V/1T-SnS2 monolayer (single adatom) was studied in transition-state theory on rev-vdW-DF2 (remark: the same calculation in r2SCAN+rVV10 missed its lab check on barriers; the prefactor is assumed, and may be tenfold off), where its surface-diffusion hop rate per path, lowest-barrier direction, 25 °C equals 8.8e-13 s⁻¹, its surface-diffusion hop rate per path, lowest-barrier direction, 100 °C equals 1.1e-07 s⁻¹, its surface-diffusion hop rate per path, lowest-barrier direction, 250 °C equals 0.075 s⁻¹ and its surface-diffusion hop rate per path, lowest-barrier direction, 400 °C equals 140 s⁻¹.

Within HSE06 ΔSCF on r²SCAN+rVV10 geometries, a Cl atom (bonded to Ge of the surface) of the adsorbed product of the step AlCl3 → AlCl2* + Cl* on bare Ge(100), with buckled dimers (p(2×2)) (coverage 0.78 per nm²) (remark: not checked against measurements; the product may have lower forms) is found to have a Cl 2p3/2 core-electron binding energy shift (ΔCEBE) relative to Cl bound to Al in an isolated AlCl3 molecule of -3.44 eV.

the dissociation step *CH3CH2CCHCCHCH → *CHCHCCHC + *C2H5 on the (110) facet of CoSi2 terminated by both Co and Si was studied in r²SCAN+rVV10//rev-vdW-DF2 (remark: the same calculation in rev-vdW-DF2 missed its lab check), where its intrinsic activation energy of the surface step, from the adsorbed reactant equals 1.52 eV.

Within optB86b-vdW, a bilayer of H-MoSTe (Te-Mo-S from the bottom) on MoSe2 in AbA AbA stacking (stacking sequence read from the bottom up, capital letters denote anions, lattice-matched by strain) (remark: not checked against measurements) is found to have a potential step ΔV (upper minus lower vacuum) of -1356.6 mV.